Formula; Space group; Functional; Result; expt.
rhombohedral BaTiO3; R3m, no. 160; PET-OMAD-S (machine-learned potential); "shear modulus (Hill average) 53.05 GPa; Young's modulus (Hill average) 137.9 GPa; elastic constant C11 252.6 GPa; elastic constant C12 72.70 GPa; elastic constant C13 37.14 GPa; elastic constant C33 235.7 GPa"; "BaTiO3 (P4mm): Young's modulus 110 GPa (ceramic, poled); BaTiO3 (tetragonal, P4mm): shear modulus 67 GPa (polycrystal, 293 K)"
MgZn2O3; P6_3mc, no. 186; r²SCAN; "shear modulus (Hill average) 44.97 GPa; Young's modulus (Hill average) 122.0 GPa; elastic constant C11 208.7 GPa; elastic constant C12 120.2 GPa; elastic constant C13 104.8 GPa"; -
Zn4SSeTe2; P3m1; Stillinger-Weber (force field); "shear modulus (Hill average) 34.15 GPa; Young's modulus (Hill average) 90.46 GPa; elastic constant C11 153.0 GPa; elastic constant C12 75.14 GPa; elastic constant C13 53.07 GPa; elastic constant C33 117.1 GPa"; -
PtCo2NiSi4; Pm, no. 6; PET-OMat-S (machine-learned potential); "shear modulus (Hill average) 80.05 GPa; Young's modulus (Hill average) 209.0 GPa"; -